First-principles data

- the gas-phase reaction Zr(OEt)4 + HF → ZrF(OEt)3 + EtOH: PBE0-D3(BJ) (remark: not checked against measurements; the reactants first form a complex; the barrier from the reactants' complex may be much higher) Δ‡H (one step, 298 K, from separated reactants) -43.6 kJ/mol, ΔS‡ (298 K, 1 bar), one step, relative to separated reactants -144 J/(mol K)
- Ba-substituted polar orthorhombic Hf0.5Zr0.5O2 with Ba on 6.25% of cation sites and 3.12% of the O sites vacant to compensate it, (111) layer biaxially strained by +2%, one Hf15Zr15Ba2O62 quasirandom cell, no configurational averaging: HSE06 on r2SCAN+rVV10 geometries (remark: not checked against measurements; the polar phase is strongly distorted) calculated band-gap energy (counting any defect levels) 5.3 eV
- L12 Al3Sc, Ir replacing Sc: DFT (PBEsol) (remark: not checked against measurements) change in defect formation energy at -1.5% volumetric strain under hydrostatic deformation -23 meV, change in defect formation energy at +1.5% volumetric strain under hydrostatic deformation 18 meV, E_f(ε) − E_f(0) for biaxial strain ε = -2% in the (001) plane, most favorable orientation -184 meV, E_f(ε) − E_f(0) for biaxial strain ε = +2% in the (001) plane, most favorable orientation -66 meV, change in defect formation energy at -1% strain under uniaxial stress along [100], most favorable orientation -37 meV, change in defect formation energy at +1% strain under uniaxial stress along [100], most favorable orientation -46 meV
- gas-phase ion-pair formation e⁻ + WCp2 → WCp⁺ + Cp⁻ + e⁻: r2SCAN-D4//ωB97X-D3(BJ) (remark: not checked against measurements; a ground state's spin is unsure) thermodynamic energy threshold E_thr at 0 K 10.23 eV
- gas-phase ion-pair formation e⁻ + LaH(NHMe)2 → La(NHMe)2⁺ (rearranged) + H⁻ + e⁻: CCSD(T)//ωB97X-D3(BJ) (remark: not checked against measurements) thermodynamic energy threshold E_thr at 0 K 6.81 eV
- amorphous oxide of In and Ga in the atomic ratio 1:1, O atom (bonded to 1 In and 2 Ga at 1.80 to 2.09 Å), sample 1, generated by quenching, no defect introduced: LAK on r2SCAN geometries (remark: such values missed their lab check; a learned potential made the glass) ¹⁷O quadrupolar coupling constant C_Q 2.76 MHz
- the aqueous cleavage of the Si-O bond of SiF2-O in the ring SiF2O(SiH2O) (a cluster model of strained SiO2) by HF, 3 further explicit waters, etchant at 1 mol/L, associative path: PBE0-D3(BJ)/SMD//B3LYP-D4 (remark: this method missed its lab check; rough, as its top isn't a saddle) Gibbs free energy of activation ΔG‡ at 25 °C for the greatest climb from the reactants or any previously reached minimum 45.3 kJ/mol, log10(k_Eyring/s⁻¹) per bond at 25 °C with 1 mol/L etchant 4.9
- Gd,Si-codoped polar orthorhombic (Pca2_1) ZrO2 with Gd on 6.25% and Si on 3.12% of the cation sites and compensating vacancies on 1.56% of the O sites, 0 GPa, Zr29Gd2SiO63 quasirandom supercell, single configuration: r2SCAN meta-GGA (remark: not checked against measurements) mean electronic dielectric constant 4.90
- a free-standing (001) film of 6 cation layers cut from polar orthorhombic (Pca21) HfO2, polar axis c, at -1.5% biaxial strain, with 1 × (OH⁻ added on the positive face and H⁺ added on the negative face) per 25 Å² cell: r2SCAN on r2SCAN+rVV10 geometries (remark: not checked against measurements; sensitive to the arrangement of H) E_vac at the face with positive polarisation charge referenced to E_vac at the face with negative polarisation charge -0.35 eV
- Cr-substituted polar orthorhombic HfO2 with Cr on 6.25% of cation sites and 1.56% of the O sites vacant to compensate it, no applied stress, random alloy modelled by one Hf30Cr2O63 SQS, single-domain, axis convention: 1 the longest axis, 3 parallel to P on the fluorite-referenced branch: DFT-LDA (remark: not checked against measurements) stress-form piezoelectric constant (e33) -1.49 C/m2, stress-form piezoelectric constant (e31) -1.03 C/m2, stress-form piezoelectric constant (e32) -1.18 C/m2, stress-form piezoelectric constant (e15) -0.12 C/m2, stress-form piezoelectric constant (e24) 0.63 C/m2
- the gas-phase dissociative electron attachment e⁻ + SnHEt2 → SnHEt + C2H5⁻: CCSD(T)//ωB97X-D3(BJ) (remark: not checked against measurements) thermodynamic energy threshold E_thr at 0 K 1.78 eV
- single Mo atom on freestanding 1H-MoS2 monolayer with two adjacent S column vacancies (four S atoms missing): rev-vdW-DF2 on r2SCAN+rVV10 geometries (remark: the same calculation in r2SCAN+rVV10 missed its lab check) binding energy at the global-minimum site with respect to the free atom, positive if bound 5.58 eV, relative energy of the deepest site (zero: adatom on pristine sheet) -3.88 eV